Computed values

CeHfN2 (P4/mmm) by PBEsol → N(E) within ~0.2 eV of EF 0.692 states/eV per atom, Fermi velocity averaged over the Fermi surface 4.110 10⁵ m/s
PdCu5 (C2/m), +1.6% biaxial strain in the (010) plane by PBE+SOC → N(E) within ~0.2 eV of EF 0.337 states/eV per atom